Calculated properties

PBEsol run on a single Ru adatom on monolayer MoTe2, unreacted with the surface (remark: the same calculation in r2SCAN+rVV10 missed its lab check; an atom lies within the surface) finished: single-atom adsorption strength relative to the gas-phase atom (higher = more strongly bound) = 5.05 eV
PBEsol run on diffusion of the pair of substitutional Ge and a vacancy on Al sites along the Σ5 (210)[001] symmetric tilt grain boundary in L12 Al3Sc (remark: not checked against measurements) finished: energy of the defect at the boundary minus that of the same defect in bulk Al3Sc = -1.27 eV
HSE06 on r²SCAN geometries run on amorphous phase of In-Ga-Zn-O with 3:2:1 cation stoichiometry, O atom (bonded to 2 In and 1 Ga; 2.78 Å from the defect) at an O vacancy holding one H (charge +1; as H on metal; the missing O was bonded to 1 In and 2 Ga; nearest metals Ga at 1.7 Å, Ga at 2.1 Å, In at 2.5 Å, Ga at 3.0 Å and Zn at 3.6 Å) (remark: such values missed their lab check; a learned potential made the glass) finished: nuclear quadrupole coupling constant C_Q of ¹⁷O = 5.81 MHz
HISS run on wurtzite GaN in P63mc, interstitial Fe, net spin 4 μB at charge +2 and 3 μB at charge +1 (remark: such values missed their lab check) finished: Franck–Condon shift dFC in charge state +2, from the geometry of charge state +1 = 0.69 eV, Huang–Rhys factor in charge state +2, starting from the geometry of charge state +1 = 16, accepting-mode phonon energy ħΩ for charge state +2, along the +2/+1 configuration coordinate = 38 meV, Franck–Condon shift dFC in charge state +1, from the geometry of charge state +2 = 0.74 eV, Huang–Rhys factor in charge state +1, starting from the geometry of charge state +2 = 17, accepting-mode phonon energy ħΩ for charge state +1, along the +2/+1 configuration coordinate = 38 meV
PBE0-D3(BJ) on a saddle from the learned potential OrbMol-v2 run on gas-phase abstraction Rh(MeCp)(chd) + OH → Rh(cyclo[C(CH2)CHCHCHCH])(chd) + H2O, chd: 1,3-cyclohexadiene (remark: not checked against measurements; DFT didn't confirm this saddle) finished: TS electronic energy relative to isolated reactants (doublet surface) = -2.6 kJ mol⁻¹
RPBE run on zinc at the coincidence-lattice interface of rhodium (111) with the tantalum-terminated (0001) face of WC-type TaN, one impurity atom per 1.00 nm², near-coincidence match of 16:13 surface cells, in-plane rotation 13.9°, misfit accommodated by straining TaN 1.5% and 1.5% (remark: the same calculation in r2SCAN missed its lab check; an idealized interface, with no sites tried inside the TaN; the conductor would break within itself first) finished: Rice-Wang change in work of separation per solute atom, solute on the Rh fracture surface (negative if embrittling) = -0.44 eV
HISS run on α-quartz silicon(IV) oxide in P3_221, pair made of Si-site C and a H interstitial defect, N↑ − N↓ equivalent to 0 μB at q = +1 and 1 μB at q = 0, higher-lying local minimum at q = +1 (remark: it has rearranged away from the named sites; one charge is never the lowest (negative U); this method missed its lab check) finished: charge-state transition level (+/0) referenced to the VBM = 5.59 eV, charge-state transition level (+/0) under the CBM = 3.38 eV
r²SCAN with semicore states run on amorphous In-Ga oxide (In:Ga = 1:1), O atom (bonded to 2 In and 1 Ga at 1.81 to 2.17 Å), defect-free, quenched sample 8 (remark: such values missed their lab check; a learned potential made the glass; the sign means little, as η is near 1) finished: nuclear quadrupole coupling constant C_Q of ¹⁷O = 2.63 MHz
ωB97M-V/SMD//B3LYP-D4 run on aqueous cleavage of the Si-N bond of SiCl(OH)2-NHSiH3 (a cluster model of nitride with leftover Cl) by two HF, 3 additional explicit water molecules, 1 M preassociated etchant, associative pathway (remark: this method missed its lab check) finished: ΔGRC relative to isolated reactants (T = 25 °C) = 26.6 kJ mol⁻¹, ΔG‡(TS1) relative to separated reactants (Si–F formation + 2 H transfers, 25 °C) = 48.2 kJ mol⁻¹, relative Gibbs energy of intermediate 1 (adduct, 25 °C, separated reactants = 0) = 11.5 kJ mol⁻¹, Gibbs free energy of the second transition state (H transfer) relative to the separated reactants at 25 °C = 15.9 kJ mol⁻¹, ΔG of the second intermediate vs. separated reactants (adduct, 25 °C) = -18.8 kJ mol⁻¹, ΔG(TS3, Si–N cleavage) vs. separated reactants at 25 °C = 1.3 kJ mol⁻¹
HISS run on near-interfacial O_i defect in the Al2O3-on-4H-SiC(0001) structure, 0.4 Å into the amorphous Al2O3 from interface 2, the C face, (000-1), of 4H-SiC against Al2O3, bonded to 1 C + 2 Si at charge +2, bonded to 1 Al + 1 C at charge -2, Fermi level at the VBM of 4H-SiC, against O2 molecules (remark: one site in one model; not checked against measurements) finished: formation energy of the defect with charge q = +1 = -2.03 eV, formation energy of the defect with charge q = 0 = -2.41 eV
HISS run on InGaZnO4 in P2/m, Hf on In's site next to W on In's site, with its cations ordered, on the In site with 6 O neighbours at a mean 2.19 Å and the In site with 6 O neighbours at a mean 2.19 Å, net spin 1 μB at charge +3 and 2 μB at charge +2, in a metastable form at charge +3 (remark: the pair isn't bound at some charges; from an extrapolated curve; such barriers missed their lab check, and real ones can be far lower) finished: classical thermal barrier for electron capture from the 1D configuration-coordinate model, starting charge state +3 = 0.02 eV
LAK on r²SCAN geometries run on amorphous gallium-zinc oxide (5:1 Ga:Zn), H atom (of a hydroxyl; nearest O at 1.027 and 1.48 Å; its O has Ga at 1.87 Å (which has 4 O), Zn at 2.01 Å (4 O), Zn at 2.19 Å (5 O)) at interstitial H (charge -1; as a hydroxyl; nearest metals Ga at 2.4 Å, Zn at 2.5 Å, Zn at 2.5 Å, Ga at 2.6 Å and Ga at 2.7 Å) (remark: such values missed their lab check, which had only other elements; a learned potential made the glass; metals trap two of the electrons; includes a lasting rearrangement of the glass) finished: C_Q (e²qQ/h) of ²H = 0.130 MHz, asymmetry parameter of the nuclear quadrupole interaction = 0.06
a mean-field microkinetic model on rev-vdW-DF2 (worse than guessing on published processes) run on thermal atomic layer deposition of TiSi2 from Ti[N(CH3)2]4 and then SiH2Cl2 on the silicon-terminated C54-TiSi2(111) surface, doses: 10 Pa for 2 s then 100 Pa for 10 s, with 5 s purges (remark: this model missed its lab check; growth from the precursor alone may be false; the model has no sink for the precursor's carbon, so any that stays limits growth; some by-products' volatility is assumed; saturation is unsure, as dense layers rebuild the surface; no growth of TiSi2, with solid SiC favoured; that may be false, as this functional puts deposition too far uphill) finished: net Si deposition per ALD cycle at 200 °C = 0.00 atoms/nm², net Ti deposition per ALD cycle at 200 °C = 0.00 atoms/nm²
r²SCAN run on amorphous indium-zinc oxide (1:2 In:Zn), In atom (bonded to 5 O; to 6 O without the defect; 2.57 Å from the defect) at an O vacancy (charge +2; the missing O was bonded to 1 In and 3 Zn; nearest metals Zn at 2.1 Å, Zn at 2.3 Å, In at 2.6 Å, Zn at 2.9 Å and Zn at 2.9 Å) (remark: not checked against measurements; a learned potential made the glass; without the cell's charged background, about 0.2 eV higher per unit of positive charge; with the core hole its sign may differ) finished: In 1s BE shift (initial state only) vs. mean In BE of the defect-free film = 0.45 eV, change in the atom's initial-state In 1s binding energy on introducing the defect = 0.17 eV
HSE06 run on Hf on Ga's site near the interface of amorphous HfO2 on amorphous InGaZnO4, 2.9 Å into the amorphous InGaZnO4 from interface 1, at a site bonded to 4 O (remark: one site in one model) finished: net spin magnetic moment in charge state +1 = 0.00 Bohr magnetons, distance from the Hf atom to its nearest bonded neighbor, O, in the +1 charge state = 1.942 Å, IAO charge of the Hf atom, charge state +1 = 1.56 e
r²SCAN+rVV10 run on diamond(111) with a full monolayer of H on the top C atoms, one each, etch step (*C)2CH2 + H(g) → (*C)CH3 + *C• (H• breaking the C-C back bond; once the site has reacted with 1 H2), in-plane supercell area: 0.88 nm2 (remark: not checked against measurements) finished: adsorption energy of the reactant in the initial state, negative when bound = -0.15 eV
r²SCAN run on baddeleyite (zirconium(IV) oxide), pair made of O-site C and Zr-site Y, -1 charge state, on the oxygen site with 4 zirconium neighbors between 2.15 and 2.27 Å (remark: such values missed their lab check) finished: initial-state chemical shift of the oxygen 1s binding energy, referenced to the perfect lattice, for the atom with the higher value of 2 distinct kinds lying 3.1 Å from the centre of the defect = -0.23 eV, O 1s binding energy shift from the defect-free crystal in the initial-state approximation, for one atom 3.4 Å from the defect centre (lower value of 2 site types at this distance) = -0.29 eV, initial-state chemical shift of the oxygen 1s binding energy, referenced to the perfect lattice, for the atom with the higher value of 2 distinct kinds lying 3.4 Å from the centre of the defect = -0.22 eV, O 1s binding energy shift relative to defect-free bulk in the initial-state approximation (single atom 3.5 Å from the defect centre) = -0.40 eV, O 1s binding energy shift relative to defect-free bulk in the initial-state approximation (single atom 3.6 Å from the defect centre) = -0.38 eV
transition-state theory on PBEsol with r²SCAN+rVV10's prefactor run on a single In adatom at an A step (with a square microfacet) of Ag(111) (remark: the same calculation in r2SCAN+rVV10 missed its lab check on barriers; only a scale, as the barrier is under 3 kT) finished: intralayer hop rate per path on the terrace, 25 °C = 1.4e+11 s⁻¹, intralayer hop rate per path on the terrace, 100 °C = 2e+11 s⁻¹, intralayer hop rate per path on the terrace, 250 °C = 3.1e+11 s⁻¹, intralayer hop rate per path on the terrace, 400 °C = 4e+11 s⁻¹
PBEsol ΔSCF on r²SCAN geometries run on rocksalt magnesium monoxide, pair made of Mg-site Ga and an O vacancy, charge +1, atom: Mg with 5 O at 2.02 to 2.08 Å, 2.2 Å from the defect (remark: such values missed their lab check, which had only other elements; the frozen core may make Mg's shifts 10 to 20% too large) finished: binding-energy shift of the Mg 2p photoemission peak from its position in the defect-free material = 0.41 eV
r²SCAN run on amorphous In-Ga-Zn oxide (In:Ga:Zn = 5:1:6), O atom (of a hydroxyl; neighbours Zn at 1.98 Å (which has 4 O), Zn at 2.00 Å (4 O), In at 2.20 Å (5 O); H at 1.007 Å; 1.01 Å from the defect) at interstitial H (charge +1; as a hydroxyl; nearest metals Zn at 2.4 Å, Zn at 2.4 Å, In at 2.6 Å, Ga at 2.7 Å and In at 2.9 Å) (remark: such values missed their lab check; a learned potential made the glass) finished: nuclear quadrupole coupling constant C_Q of ¹⁷O = -3.37 MHz, asymmetry parameter of the nuclear quadrupole interaction = 0.69
r²SCAN run on magnesium at the coincidence-lattice interface between Cu(111) and the Al-terminated (0001) face of wurtzite-structure AlN, one impurity atom per 0.72 nm², near-coincidence match of 13:9 surface cells, in-plane rotation 13.9°, misfit accommodated by straining AlN -2.2% and -2.2% (remark: this method missed its lab check; an idealized interface, with no sites tried inside the AlN; the conductor would break within itself first) finished: Rice-Wang change in work of separation per solute atom, solute on the Cu fracture surface (negative if embrittling) = -0.48 eV, ΔW_sep (solute on the Cu fracture surface) = -0.11 J/m2
rev-vdW-DF2 run on the reaction Zr(CH3)2Cp2* → Zr(CH3)2(Cp)* + (Cp)* on Si-terminated ZrSi2(021) (axes c < a < b) (remark: this method puts whole depositions too far uphill) finished: surface reaction energy ΔE, each adsorbate in its own cell = -0.30 eV
PBE0-D3(BJ)/SMD//B3LYP-D4 with no outer waters and a literature proton hydration energy run on solution-phase equilibrium [Hf(HPO4)(H2O)6]²⁺ ⇌ [Hf(HPO4)(OH)(H2O)4]⁺ + H⁺ + H2O (solvent: water), ligand, in any protonation state: phosphate (remark: the same calculation in ωB97M-V/SMD missed its lab check; the method's mean absolute error on like measurements is 4.1 log units) finished: acid ionization constant (pK_a) at 25 °C = -3.7
HSE06 on r²SCAN geometries run on amorphous gallium-zinc oxide (2:1 Ga:Zn), O atom (bonded to 2 Ga and 1 Zn; 3.27 Å from the defect) at an O vacancy (charge +2; the missing O was bonded to 2 Ga and 1 Zn; nearest metals Ga at 2.0 Å, Ga at 2.4 Å, Zn at 2.9 Å, Ga at 3.0 Å and Zn at 3.7 Å) (remark: such values missed their lab check; a learned potential made the glass; includes a lasting rearrangement of the glass) finished: nuclear quadrupole coupling constant C_Q of ¹⁷O = 4.60 MHz
PBEsol ΔSCF on HSE06 geometries run on amorphous Al2O3 on amorphous In3GaZn2O8, Al atom (bonded to 1 H at 1.67 Å and 3 O at 1.73 to 1.77 Å; bonded to the added H; 0.4 Å into the amorphous Al2O3 from the interface) at an O vacancy with added H (charge +1; 0.8 Å into the amorphous In3GaZn2O8 from the interface) in a stack (remark: atoms' shifts narrowly missed their lab check; one small model of the interface; the frozen core made Al's shifts 12% off in test molecules) finished: Al 2p binding energy shift relative to the average inside the defect-free amorphous Al2O3 = 0.17 eV, Al 2p core-level shift in the initial-state approximation, relative to the average for atoms inside the amorphous Al2O3 in the absence of the defect = 0.51 eV, Al 2p binding energy shift arising from final-state effects, relative to the average line inside the amorphous Al2O3 in the absence of the defect = -0.34 eV
PBEsol run on hydroxylated m-HfO2(-111) with 2.3 terminal and 2.3 bridging OH groups per nm², band of the symmetric Hf-O stretch of OH bonded to two Hf (mixed with the symmetric Hf-O stretch of O bonded to two Hf; 3 modes per cell) at the reacting site before the step (O)2HfCl2* + H2O → (O)2HfCl(OH)* + HCl (earlier: HfCl4 binds at O-H and loses Cl as HCl, then the grafted group loses Cl as HCl to another O-H), slab model with a cell area of 1.3 nm² (remark: such values missed their lab check in r2SCAN+rVV10; less sure, as it couples to atoms that were held) finished: intensity-weighted band centre (harmonic) = 477 cm-1
ωB97M-V/SMD//B3LYP-D4 run on the aqueous cleavage of the Ge-O bond of Ge(OH)3-OSiH3 (a cluster model of SiGe's oxide) by OH⁻, 4 further explicit waters, etchant at 1 mol/L, associative path (remark: this method missed its lab check; the change with temperature is unreliable) finished: overall free-energy barrier ΔG‡ (80 °C, largest climb from the reactants or any earlier minimum) = 28.7 kJ mol⁻¹, log10 of the Eyring rate constant per bond (s⁻¹) at 80 °C and 1 M etchant = 8.6
r²SCAN+rVV10 run on α-PbO2-type TiO2 with 2 Y for Ti and 1 Mo for Ti in 16 formula units, lowest arrangement found, stress-free, space group P1 (remark: not checked against measurements; the α-PbO2-type cell is partly reconstructed; the α-PbO2-type cell's phonons weren't tested) finished: average length of the bonds to yttrium = 2.259 Å, effective number of nearest neighbors around Y = 6.4, average length of the bonds to titanium = 1.937 Å, effective number of nearest neighbors around Ti = 5.3, average length of the bonds to molybdenum = 1.845 Å, effective number of nearest neighbors around Mo = 4.7
r²SCAN+rVV10 run on individual Ag atom on the (0001) surface of Mg finished: shortest distance to an Mg atom at the transition state of the lowest-barrier hop = 2.60 Å, vertical distance above the clean surface's outermost atom at the saddle of the minimum-barrier hop = 1.70 Å, magnitude of the adatom's Hirshfeld magnetic moment (spin only) at the easiest hop's transition state = 0.00 Bohr magnetons
r²SCAN+rVV10//rev-vdW-DF2 run on SiHCl3* → SiHCl2* + Cl* on Si-terminated RhSi(011) (MnP type, b < a < c) with 20.2 Rh nm⁻² preadsorbed, periodic surface cell of 1.58 square nanometres (remark: the same calculation in rev-vdW-DF2 missed its lab check on clean surfaces' barriers; an adsorbed state may be short-lived; it may split as it lands; the saddle is mainly another motion than the bond's breaking) finished: activation energy (Ea) relative to the adsorbed reactant state = 0.13 eV
TASK run on H_i near the a-Y2O3/a-SiO2 interface, amorphous SiO2 layer, 3.9 Å away from interface 1, bonded to 1 oxygen when the charge is +1 and to 1 silicon when it is -1 (remark: one site in one model; shallow levels aren't counted; its depth differs with its charge) finished: equilibrium trap charge state with EF at Ev of a-Y2O3 = 1 e, equilibrium defect charge in the n-type limit, EF = EC of amorphous Y2O3 = -1 e
HSE06 on r²SCAN geometries run on amorphous phase of In-Ga-Zn-O with 2:3:1 cation stoichiometry, O atom (bonded to 1 In and 2 Ga; 2.52 Å from the defect) at interstitial H (charge +1; as a hydroxyl; nearest metals Ga at 2.6 Å, Ga at 2.6 Å, In at 2.7 Å, Zn at 2.8 Å and Ga at 2.8 Å) (remark: such values missed their lab check; a learned potential made the glass; includes a lasting rearrangement of the glass) finished: nuclear quadrupole coupling constant C_Q of ¹⁷O = 3.74 MHz